Simulation summary

rhombohedral Mo$_3$W$_4$Te$_6$S$_8$ (space group R3); r²SCAN+rVV10; average volume per atom: 22 Å^3/atom
monoclinic ordered KTl$_2$LaSe$_{0.25}$S$_{2.75}$ (space group Pm); r²SCAN+rVV10; average volume per atom: 31 Å^3/atom
orthorhombic Al$_3$BO$_6$ (space group Pnma); HSE06 hybrid DFT; average volume per atom: 8 Å^3/atom
BaAu2SnTe4 (space group P-421c); r2SCAN meta-GGA; average volume per atom: 35 Å^3/atom